Calculated properties

Mg2Ag5In [Pbam] by r²SCAN -> CIELAB lightness 90, CIELAB a* -1, color parameter b* 0.00, CIELAB chroma 1
CaLaIr4Si4 [P4/mmm] by r²SCAN -> CIELAB lightness 72, CIELAB a* 3, color parameter b* 6, CIELAB chroma 6
Sr3Pd3Cu2 [Cmcm] by r²SCAN -> CIELAB lightness 73, CIELAB a* 2, color parameter b* 4, CIELAB chroma 4
Y5Au2Sb [I4/mcm] by r²SCAN -> CIELAB lightness 73, CIELAB a* 1, color parameter b* 10, CIELAB chroma 10
Sc4Ru2In5 [P2/m] by r²SCAN -> CIELAB lightness 79, CIELAB a* 1, color parameter b* 3, CIELAB chroma 3
Ta6W5Mo [Immm] by r²SCAN -> CIELAB lightness 75, CIELAB a* 4, color parameter b* 0.00, CIELAB chroma 4
Nb3Be2 [P4/mbm] by r²SCAN -> CIELAB lightness 77, CIELAB a* 0.00, color parameter b* 2, CIELAB chroma 2
WCo5 [P-62m] by r²SCAN -> CIELAB lightness 82, CIELAB a* -1, color parameter b* 1, CIELAB chroma 1
TaV6Mo5 [Cmmm] by r²SCAN -> CIELAB lightness 82, CIELAB a* -2, color parameter b* 3, CIELAB chroma 4
Mg8Pt2Ge [Immm] by r²SCAN -> CIELAB lightness 80, CIELAB a* 0.00, color parameter b* -2, CIELAB chroma 2
Y3RhIr2InSn2 [Amm2] by r²SCAN -> CIELAB lightness 74, CIELAB a* -3, color parameter b* -2, CIELAB chroma 4
Rh2Pt6Sn [P4_2/mnm] by r²SCAN -> CIELAB lightness 86, CIELAB a* 0.00, color parameter b* 3, CIELAB chroma 3